| crystal | case | theory | remark | result |
|---|---|---|---|---|
| H-terminated Si(100)-(2×1) (one H per dimer atom) | C atom (in C12H30HfN3; bonded to 2 H, N and C; one of 6 alike) of the adsorbed product of the step Si-H* + Hf(NEt2)4 → Si-Hf(NEt2)3* + HNEt2, surface concentration Γ = 0.85 nm⁻² | HSE06 ΔSCF on r2SCAN+rVV10 geometries | not checked against measurements; the product may have lower forms | core-level C 1s binding-energy shift (relative to C bonded to 2 H, N and C in gaseous Hf(NEt2)4) 0.13 eV |
| gas-phase dissociative electron attachment e⁻ + Zn(allyl)Me → ZnMe + allyl⁻ | - | PBE0-D3(BJ)//ωB97X-D3(BJ) | not checked against measurements | 0 K thermochemical limit for the reaction 1.91 eV |
| clean C54-TiSi2(001) | surface Si atom (bonded to 2 Si and 4 Ti, and to Si of the adsorbate; 0.1 Å below the adsorbate-free surface's top heavy atom; one of 2 alike) beside intact adsorbed SiH2Cl2, surface concentration Γ = 0.64 nm⁻² | r2SCAN on r2SCAN+rVV10 geometries | the thin slab distorts; the surface is metastable, as it has a lower form; at best metastable, as a reacted form is lower | ground-state Bader charge of Si -0.50 e; Bader atomic charge q(Si) in the core-hole final state, hole charge counted -1.10 e |
| elementary step HCO* + * → CO* + H* on Ni(111) | - | RPBE//rev-vdW-DF2 | not checked against measurements | ΔE_rxn (species adsorbed separately) -1.31 eV |